DFT results

- Na6Tl(N3)7 (R-3): r2SCAN+rVV10 net magnetic moment μ 0.0 μB/atom
- Ga2InSSe3 (#9): r2SCAN+rVV10 net magnetic moment μ 0.0 μB/atom
- InSe3Zr (#164): r2SCAN+rVV10 net magnetic moment μ 0.0 μB/atom
- Sc3CdC (Pm-3m): DFT (r2SCAN) (remark: the magnetic order is undecided) net magnetic moment μ 0.2 μB/atom
- Al4CN4Zr (#160): DFT (r2SCAN) net magnetic moment μ 0.0 μB/atom
- Ca6HfO8 (#225): DFT (r2SCAN) net magnetic moment μ 0.0 μB/atom
- Al2BiKO12Ti2Y2 (#1): MS2 net magnetic moment μ 0.0 μB/atom
- CaP2Y (#166): DFT (r2SCAN) net magnetic moment μ 0.0 μB/atom
- CsAgCuNbTe4 (Ama2): r2SCAN+rVV10 net magnetic moment μ 0.0 μB/atom
- Ag2BiHg2Al4SbTe6 (Pmm2): DFT (r2SCAN) net magnetic moment μ 0.0 μB/atom
- Fe2PtSe9 (#4): DFT (r2SCAN) net magnetic moment μ 0.0 μB/atom
- Cs2F6PbTl (#225): r2SCAN+rVV10 net magnetic moment μ 0.0 μB/atom
- DyGaHg (#186): DFT (PBEsol) (remark: 4f moments left out) net magnetic moment μ 0.0 μB/atom
- B-tantala: r2SCANh net magnetic moment μ 0.0 μB/atom
- OsSb2Ta8W (#115): r2SCAN+rVV10 net magnetic moment μ 0.0 μB/atom
- GeSbTe3 (R-3): HSE06+D3 net magnetic moment μ 0.0 μB/atom